DFT results

When CH3C(O)CHC(CH2)O adsorbed on Si-terminated IrSi(011) (axes b < a < c) precovered with 2.5 OH per nm² (slab area 1.57 × 10⁻¹⁴ cm² per cell) is calculated with rev-vdW-DF2, the d_min(C–Si), adsorbate C to surface Si is 1.93 angstrom, the d_min(C–Ir), adsorbate C to surface Ir is 2.19 angstrom, the d_min(O–Si), adsorbate O to surface Si is 1.69 angstrom, the r_max(C–C), adsorbate-internal bonds is 1.52 angstrom and the d_max(C-O) within the adsorbate is 1.46 angstrom.